Simulation summary

Within r2SCAN+rVV10 on rescaled rev-vdW-DF2 geometries, Ag substituting for one Mo atom at a depth of 5.0 Å in Si-terminated tetragonal MoSi2(112) (remark: the same calculation in rev-vdW-DF2 missed its lab check on pure metals) is found to have a substitution energy of Ag for Mo relative to bulk Ag and bulk Mo of 4.13 eV.
Mo(100) with one Mo atom 3.0 Å below the surface replaced by S was studied in rev-vdW-DF2 (remark: this method missed its lab check on pure metals), where its formation energy of substitutional S on the Mo site relative to H2S(g) − H2(g) and Mo(s) equals 0.70 eV and its segregation energy relative to the equivalent site 4.6 Å below the surface (negative if this site is favored) equals -0.78 eV.